When Bi2 Ge2 S2 Te3 (R3m) (under biaxial strain of +1.6% in the (0001) plane) is calculated with rev-vdW-DF2, the volume is 28.9 Å³ per atom.

We ran r2SCAN+D4 on C6FI2N3O6 (C2) and found that its volume is 16.2 Å³ per atom.

We ran PBEsol on Co4CuSe8 (F-43m) (+1% biaxial strain in the (111) plane) and found that its density of states within about 0.4 eV of the Fermi level is 0.550 states/eV per atom, its energy relative to the unstrained cell is 0.879 meV/atom and its mean in-plane stress, positive in tension is 0.921 GPa.

We ran MACE-MPA-0+D3(BJ) (machine-learned potential) on Al1 In1 O3 (R3c) (under biaxial strain of -3% in the (10-10) plane) and found that its volume is 9.9 Å³ per atom.

When ordered Ba$_{0.25}$Sr$_{0.75}$S (P4/mmm) is calculated with r2SCAN, the lowest optical phonon at the zone centre (negative if imaginary) is 55.32 cm⁻¹.

We ran B1WC on Ba3 Bi4 Cu2 Mg2 (P-3m1) (under biaxial strain of -2% in the (0001) plane) and found that its calculated band gap is 0.65 eV.

We ran r2SCAN+rVV10 on S6 Sn1 Ti1 Zr1 (P-31c) and found that its density is 3.786 g/cm³, its mean distance to the nearest neighbour is 2.476 Å, its lattice constant a is 6.230 Å, its lattice constant c is 11.75 Å and its mean distance from the Zr site to its 6 nearest neighbours is 2.569 Å.

We ran PBEsol on C1 Ta2 Zn1 (R-3m) (fixed Mo$_2$ZnC cell) and found that its elastic constant C13 is 180.6 GPa, its elastic constant C33 is 384.9 GPa, its elastic constant C44 is 143.5 GPa, its Poisson's ratio (Hill average) is 0.308, its longitudinal speed of sound in a polycrystal is 5.537 km/s and its transverse speed of sound in a polycrystal is 2.919 km/s.

We ran PET-OMat-S (machine-learned potential) on Cs2 Na2 Ni1 Pd1 Se4 (Pmm2) and found that its volume is 29.5 Å³ per atom.

We ran r2SCAN on Be1 Cu2 Pb1 Se4 (Ama2) (+1.5% shear deformation between [010] and [001]) and found that its mean distance to the nearest neighbour is 2.362 Å, its shortest distance from Se to its first shell of neighbours is 2.263 Å and its longest distance from Se to its first shell of neighbours is 2.461 Å.

We ran WC on ZnTa2O6 (P42/mnm) (remark: doubtful: it includes the strain energy of another functional's geometry) and found that its energy of formation is -2.57 eV per atom.

We ran WC on ordered GaP$_{0.2}$As$_{0.4}$Sb$_{0.4}$ (I-4m2) (remark: doubtful: it includes the strain energy of another functional's geometry) and found that its energy of formation is -0.21 eV per atom.